Simulation summary

We ran r2SCAN on Mn2FeSi [F-43m] (wavelength: 633, thickness: 10) and found that its least plasma energy over polarisations is 1.69 eV, its ratio of the second-greatest to the greatest of the three principal plasma energies is 1, its reflectance at 633 nm is 51 %, its plasmonic quality −ε1/ε2 at 633 nm is 0.00, its lightness L* is 78 and its redness a* is -2.